crystal  symmetry  case  functional  remark  result
NbSn2S6  P-31m  sheet, 1 layer  rVV10  -  electronic density of states near the Fermi level (within about 0.2 eV) 0.250 states/eV per atom
TiPdGe  P6̄m2  (112̄0) face, 8.5 Å thick layer  DFT-LDA  -  electronic density of states near the Fermi level (within about 0.2 eV) 0.891 states/eV per atom
PtPd₃P  C2/m  -  HSE06 hybrid DFT  -  electronic density of states near the Fermi level (within about 0.2 eV) 0.308 states/eV per atom
IrBiSe  P2₁/c  (010) face, 9.5 Å thick layer  BEEF-vdW  -  electronic density of states near the Fermi level (within about 0.2 eV) 0.655 states/eV per atom
ScTi₂Ru₃  P4/mmm  (101) face, 11.7 Å thick layer  r2SCAN meta-GGA  -  electronic density of states near the Fermi level (within about 0.2 eV) 0.412 states/eV per atom
TiNbO₄  -  (110)-oriented film, thickness ≈ 7 Å, indexed as {100} in the underlying tetragonal cell, Se substituted for the outermost O  DFT-LDA  -  electronic density of states near the Fermi level (within about 0.2 eV) 0.472 states/eV per atom
NbCoGe  P6₃mc  (112̄0) face, 8.0 Å thick layer  DFT (PBEsol)  -  electronic density of states near the Fermi level (within about 0.2 eV) 0.889 states/eV per atom
BaIrRhSi₂  I4̄m2  (100) face, 4.1 Å thick layer  WC  -  electronic density of states near the Fermi level (within about 0.2 eV) 0.517 states/eV per atom
Ta₂VW₃  P4/mmm  (110) face, 4.5 Å thick layer  DFT (PBEsol)  -  electronic density of states near the Fermi level (within about 0.2 eV) 1.297 states/eV per atom
W₄Rh₅Zn  P4/mmm  (101) face, 5.4 Å thick layer  DFT (PBEsol)  -  electronic density of states near the Fermi level (within about 0.2 eV) 0.964 states/eV per atom
UIrSi3  I4mm  -  PBEsol+SOC  doubtful  electronic density of states near the Fermi level (within about 0.2 eV) 1.213 states/eV per atom; largest single-site spin moment (m_max) 1.448 Bohr magnetons; maximum absolute m_orb over all atomic sites 1.938 Bohr magnetons
SrAu₃  R3̄m  (112̄0) face, 7.0 Å thick layer  AM05  -  electronic density of states near the Fermi level (within about 0.2 eV) 0.288 states/eV per atom
Zr2ZnN  Cmcm  (001) surface, 6.6 Å film  DFT (PBEsol)  -  electronic density of states near the Fermi level (within about 0.2 eV) 0.652 states/eV per atom
MnRhPtAl  F4̄3m  -  r2SCAN meta-GGA  -  electronic density of states near the Fermi level (within about 0.2 eV) 0.274 states/eV per atom; ⟨v_F⟩ 6.835 10⁵ m/s; spin polarisation in the vicinity of the Fermi level 41.73 %; largest single-site spin moment (m_max) 3.969 Bohr magnetons
Fe₂Pd₃Ni  C2/m  (100) face, 3.9 Å thick layer  HSE06 hybrid DFT  -  electronic density of states near the Fermi level (within about 0.2 eV) 0.324 states/eV per atom; spin polarisation in the vicinity of the Fermi level -16.95 %; largest single-site spin moment (m_max) 3.519 Bohr magnetons
Au2Cu  -  (001) film, about 11 Å thick  HSE06 hybrid DFT  doubtful  electronic density of states near the Fermi level (within about 0.2 eV) 0.256 states/eV per atom
Ti₃VCo₄  P4/mmm  (110) face, 6.2 Å thick layer  r2SCAN meta-GGA  doubtful  electronic density of states near the Fermi level (within about 0.2 eV) 0.715 states/eV per atom; spin polarisation in the vicinity of the Fermi level 4.56 %; largest single-site spin moment (m_max) 1.819 Bohr magnetons
InSn  I4₁/amd  (110) face, 3.4 Å thick layer  BEEF-vdW  doubtful  electronic density of states near the Fermi level (within about 0.2 eV) 0.663 states/eV per atom
Ti₃FeN  Cmcm  -  DFT (PBEsol)  -  electronic density of states near the Fermi level (within about 0.2 eV) 0.781 states/eV per atom; isotropic shear modulus μ (Hill approximation) 103.6 GPa; Young's modulus (Voigt–Reuss–Hill average) 266.0 GPa; ν_H 0.284; longitudinal sound velocity v_l (polycrystalline) 7.704 km/s; isotropic aggregate V_S 4.234 km/s
BaGa₂Ge₂  I4/mmm  (100) face, 8.9 Å thick layer  HSE12s  -  electronic density of states near the Fermi level (within about 0.2 eV) 0.318 states/eV per atom
Ca₂Cu₂Si  C2/c  (010) face, 11.0 Å thick layer  HISS  -  electronic density of states near the Fermi level (within about 0.2 eV) 0.291 states/eV per atom
TaRuRhGe  -  (100)-oriented film, ≈8 Å thick, Rh → Pt substitution at the outermost Rh sites  DFT (PBEsol)  -  electronic density of states near the Fermi level (within about 0.2 eV) 0.582 states/eV per atom
Ta₄Ru  I4/m  (100) face, 10.8 Å thick layer  HSE12s  -  electronic density of states near the Fermi level (within about 0.2 eV) 0.500 states/eV per atom
ScAu₈Ga₂  P1̄  (100) face, 9.9 Å thick layer  v2-sregTM  -  electronic density of states near the Fermi level (within about 0.2 eV) 0.352 states/eV per atom